Formula; Symmetry; Theory; Density [g/cm³]; Cohesive energy [eV/atom]
Ag₃As₆Ge₅; I-4; r²SCAN; 6.12; 3.26